First-principles data

## interstitial H in amorphous In-Hf-Zn oxide (In:Hf:Zn = 3:1:2), 145-atom sample no. 3
DD-PBE0 results
remark: a learned potential made the glass; the activation energy is too high, to judge by measurements on In-Ga-Zn oxides
long-range migration enthalpy Em from the ground-state site, q = +1: 1.27 eV

## interstitial hydrogen in amorphous indium magnesium oxide (In:Mg = 5:1), sample #4, 145 atoms
HSE06 (relaxed in HSE06) results
remark: a learned potential made the glass; the activation energy is too high, to judge by measurements on In-Ga-Zn oxides
long-range migration enthalpy Em from the ground-state site, q = +1: 1.08 eV

## interstitial hydrogen in amorphous indium germanium oxide (In:Ge = 5:1), sample #5, 155 atoms
r²SCAN results
remark: a learned potential made the glass; the activation energy is too high, to judge by measurements on In-Ga-Zn oxides
long-range migration enthalpy Em from the ground-state site, q = +1: 1.15 eV

## interstitial H in amorphous In-Si oxide (In:Si = 5:1), 155-atom sample no. 2
r²SCAN results
remark: a learned potential made the glass; the activation energy is too high, to judge by measurements on In-Ga-Zn oxides
long-range migration enthalpy Em from the ground-state site, q = +1: 1.18 eV

## amorphous indium tungsten zinc oxide (In:W:Zn = 3:1:2 in atomic ratio) with interstitial hydrogen, sample #5, 155 atoms
DD-PBE0 results
remark: a learned potential made the glass; the activation energy is too high, to judge by measurements on In-Ga-Zn oxides
long-range migration enthalpy Em from the ground-state site, q = +1: 1.27 eV

## amorphous indium tin zinc oxide (In:Sn:Zn = 3:1:2 in atomic ratio) with interstitial hydrogen, sample #2, 145 atoms
r²SCAN results
remark: a learned potential made the glass; the activation energy is too high, to judge by measurements on In-Ga-Zn oxides
long-range migration enthalpy Em from the ground-state site, q = +1: 1.05 eV

## interstitial H in amorphous Sn-Zn oxide (Sn:Zn = 1:1), 155-atom sample no. 5
HSE06 results
remark: a learned potential made the glass; the activation energy is too high, to judge by measurements on In-Ga-Zn oxides
long-range migration enthalpy Em from the ground-state site, q = +1: 1.24 eV

## amorphous indium gallium zinc oxide (In:Ga:Zn = 10:1:1 in atomic ratio) with interstitial hydrogen, sample #7, 177 atoms
HSE06 results
remark: a learned potential made the glass; the activation energy is too high, to judge by measurements
long-range migration enthalpy Em from the ground-state site, q = +1: 1.26 eV